[DFT (PBEsol)] delafossite silver nickel oxide (R3̄m): formation energy = -0.62 eV per atom